Computed values

Compound  Space group  Theory  Result
ScZnAl  No. 74  r2SCAN  g(E_F) 0.73 per eV per atom
KNiUS3  No. 63  r2SCAN  ΔE_f -1.48 eV atom⁻¹
strontium hydroxyfluoride (Sr(OH)F)  No. 31  r2SCAN  mean atomic volume 14.6 Å³ per atom
ZrCo4Pt  No. 216  r2SCAN with spin–orbit coupling  m_orb(Zr) for M ∥ a -0.009 Bohr magnetons; m_orb(Co) for M ∥ a 0.055 Bohr magnetons; m_orb(Pt) for M ∥ a 0.103 Bohr magnetons